{"compound": "MgCuPCl", "space_group": "R3m", "system": "on the lattice of MgMnPCl", "method": "PBE+D3(BJ)", "density of states within about 0.2 eV of the Fermi energy [states/eV per atom]": 0.346, "⟨vF⟩ [10⁵ m/s]": 4.888}
{"compound": "Au", "method": "DFT-PBE", "density of states within about 0.2 eV of the Fermi energy [states/eV per atom]": 0.293, "⟨vF⟩ [10⁵ m/s]": 13.24}
{"compound": "TiSi", "space_group": "Fm-3m", "method": "PW91", "density of states within about 0.2 eV of the Fermi energy [states/eV per atom]": 0.300, "⟨vF⟩ [10⁵ m/s]": 3.418}
{"compound": "tetragonal CdSnSe2", "space_group": "P4mm", "method": "LDA (VWN)", "density of states within about 0.2 eV of the Fermi energy [states/eV per atom]": 0.232, "⟨vF⟩ [10⁵ m/s]": 4.442}
{"compound": "orthorhombic SnAgCa2", "space_group": "Amm2", "system": "ε_biax = -1.2% in the (100) plane", "method": "revPBE", "remark": "doubtful: the k-mesh, or the interpolation on it, may be too coarse", "density of states within about 0.2 eV of the Fermi energy [states/eV per atom]": 0.530, "⟨vF⟩ [10⁵ m/s]": 4.329}
{"compound": "monoclinic Bi2In2Ni3", "space_group": "C2/m", "system": "ε_biax = -2.4% in the (010) plane", "method": "DFT-PBEsol", "density of states within about 0.2 eV of the Fermi energy [states/eV per atom]": 0.501, "strain energy per atom [meV atom⁻¹]": 7.282, "⟨σ∥⟩ (tension positive) [GPa]": -2.567}
{"compound": "hexagonal Pt5Ca", "space_group": "P6/mmm", "method": "LAK", "density of states within about 0.2 eV of the Fermi energy [states/eV per atom]": 0.560}
{"compound": "HfWS3Se", "space_group": "P3m1", "method": "DFT-r2SCAN", "density of states within about 0.2 eV of the Fermi energy [states/eV per atom]": 0.252}
{"compound": "tetragonal NiIr2Fe", "space_group": "P4/mmm", "method": "DFT-PBE", "remark": "not the ground state", "density of states within about 0.2 eV of the Fermi energy [states/eV per atom]": 1.331, "⟨vF⟩ [10⁵ m/s]": 3.217, "spin polarisation in the vicinity of the Fermi level [%]": -12.07, "highest spin moment of any atom [μ_B]": 2.014}
{"compound": "monoclinic Co2Pd", "space_group": "C2/c", "method": "DFT-PBEsol", "density of states within about 0.2 eV of the Fermi energy [states/eV per atom]": 0.983, "spin polarisation in the vicinity of the Fermi level [%]": -72.59, "highest spin moment of any atom [μ_B]": 1.770}
{"compound": "Pt2Co2SiGe3", "space_group": "Pm", "method": "DFT-PBEsol", "remark": "doubtful", "density of states within about 0.2 eV of the Fermi energy [states/eV per atom]": 0.226}
{"compound": "Rb2OsCl3Br3", "space_group": "Fmm2", "method": "DFT-PBE", "density of states within about 0.2 eV of the Fermi energy [states/eV per atom]": 0.571, "spin polarisation in the vicinity of the Fermi level [%]": -99.87, "highest spin moment of any atom [μ_B]": 1.468}
{"compound": "orthorhombic W3Ta2", "space_group": "Fmmm", "method": "DFT-PBEsol", "density of states within about 0.2 eV of the Fermi energy [states/eV per atom]": 0.558}
{"compound": "monoclinic MoWP3As", "space_group": "Cm", "method": "TPSS", "density of states within about 0.2 eV of the Fermi energy [states/eV per atom]": 0.178}
{"compound": "Nb2S2SeTe", "space_group": "P3m1", "system": "on the lattice of Mo2S2SeTe", "method": "DFT-PBE", "density of states within about 0.2 eV of the Fermi energy [states/eV per atom]": 1.069}
{"compound": "B2 CuTi", "method": "DFT-r2SCAN", "remark": "doubtful", "density of states within about 0.2 eV of the Fermi energy [states/eV per atom]": 0.538, "spin polarisation in the vicinity of the Fermi level [%]": -16.98}